Simulation summary

Calculations on a Zn atom (bonded to 4 O; 3.55 Å from the defect) at an O vacancy (charge 0; the missing O was bonded to 2 Ga and 1 Zn; nearest metals Ga at 1.4 Å, Zn at 1.4 Å, Ga at 2.1 Å, Zn at 3.5 Å and Zn at 3.6 Å) in amorphous InGaZnO4 generated with a cooling rate of 3 K/ps with r2SCAN (remark: not checked against measurements; a learned potential made the glass; with the core hole its sign may differ) yield an initial-state Zn 1s binding-energy shift (relative to its element's mean in the defect-free film) of -0.07 eV and an initial-state Zn 1s binding-energy shift (relative to the same atom without the defect) of -0.21 eV.